{"formula": "tetragonal AlFe5Si4", "sg": "P4/mmm", "xc": "DFT-PBEsol", "remark": "without LO-TO splitting", "highest Γ-point phonon frequency [cm-1]": 484}
{"formula": "K5H3F2", "sg": "C2/m", "xc": "SevenNet-0+D3(BJ) (machine-learned potential)", "remark": "without LO-TO splitting", "highest Γ-point phonon frequency [cm-1]": 662}
{"formula": "monoclinic CuNiPdLa2", "sg": "P21/m", "xc": "DFT-PBEsol", "remark": "without LO-TO splitting", "highest Γ-point phonon frequency [cm-1]": 164}
{"formula": "HfFePtAl", "sg": "F-43m", "xc": "DFT-PBEsol", "remark": "without LO-TO splitting", "highest Γ-point phonon frequency [cm-1]": 271}
{"formula": "rhombohedral NiPd3Co3", "sg": "R3m", "xc": "EAM (force field)", "remark": "without LO-TO splitting", "highest Γ-point phonon frequency [cm-1]": 293}
{"formula": "tetragonal Pd2La2Te", "sg": "P4/mbm", "xc": "MACE-MPA-0 (machine-learned potential)", "remark": "without LO-TO splitting", "highest Γ-point phonon frequency [cm-1]": 149}
{"formula": "monoclinic ordered Cs0.5Rb0.5BiS2", "sg": "C2", "xc": "PET-MAD-S 1.6 (machine-learned potential)", "remark": "without LO-TO splitting", "highest Γ-point phonon frequency [cm-1]": 304}
{"formula": "tetragonal SnPd2BaSb", "sg": "P4/nmm", "xc": "PET-MAD-S 1.6 (machine-learned potential)", "remark": "without LO-TO splitting", "highest Γ-point phonon frequency [cm-1]": 159}
{"formula": "tetragonal Ho2SbO2", "sg": "I4/mmm", "xc": "MACE-MPA-0 (machine-learned potential)", "remark": "without LO-TO splitting", "highest Γ-point phonon frequency [cm-1]": 531}
{"formula": "monoclinic SnRuLa", "sg": "C2/m", "xc": "DFT-PBEsol", "remark": "without LO-TO splitting", "highest Γ-point phonon frequency [cm-1]": 229}
{"formula": "rhombohedral AlCoF6", "sg": "R-3", "xc": "DFT-PBEsol", "remark": "without LO-TO splitting", "highest Γ-point phonon frequency [cm-1]": 641}
{"formula": "tetragonal AlMg2NaSe4", "sg": "I-42m", "xc": "DFT-PBEsol", "remark": "without LO-TO splitting", "highest Γ-point phonon frequency [cm-1]": 360}